Calculated properties

According to HSE, Hf3GeO8 [#115] has a computed minimum direct band gap of 2.628 eV.